DFT results

## monoclinic hafnium dioxide, magnesium–tantalum defect pair (MgHf–TaHf), charge -2, spin 1/2, about C1 symmetry, nucleus: O with 3 Hf at 2.11 to 2.26 Å and 1 Ta at 2.21 Å, 2.21 Å from the atom with the most spin
PBEsol on HSE06 geometries results
isotropic hyperfine interaction with the oxygen-17 nucleus: 1.20 MHz
A<sub>dip</sub>(¹⁷O) (A∥ = A<sub>iso</sub> + 2A_dip): -3.91 MHz
local spin population from Voronoi analysis: 0.044 electrons

## corundum (aluminium oxide), hafnium–vacancy defect pair (HfAl–VAl), charge +1, spin 3/2, about C1 symmetry, nucleus: O with 3 Al at 1.84 to 2.00 Å, 3.06 Å from the atom with the most spin
PBEsol on HSE06 geometries results
remark: the ground state is unsure
isotropic hyperfine interaction with the oxygen-17 nucleus: -8.10 MHz
A<sub>dip</sub>(¹⁷O) (A∥ = A<sub>iso</sub> + 2A_dip): -29.4 MHz
nuclear quadrupole coupling constant of ¹⁷O: -8.10 MHz
local spin population from Voronoi analysis: 0.570 electrons

## monoclinic ZrO2 (P21/c), Pb on Zr's site, charge +1, spin 1/2, about C1 symmetry, nucleus: O with 1 Pb at 2.09 Å and 2 Zr at 2.09 to 2.14 Å, 2.73 Å from the atom with the most spin
r2SCAN on HSE06 geometries results
remark: in a test radical the isotropic part was over 25% off the all-electron value
isotropic hyperfine interaction with the oxygen-17 nucleus: -3.81 MHz
A<sub>dip</sub>(¹⁷O) (A∥ = A<sub>iso</sub> + 2A_dip): -4.94 MHz